* Ca4BiSeSI (I-4m2, tetragonal): HISS+SOC (remark: doubtful: the cell and its end members may not have kept one structure) alloy formation enthalpy from the I4/mmm parent compounds Ca4BiSe2I and Ca4BiS2I -2.320 meV per atom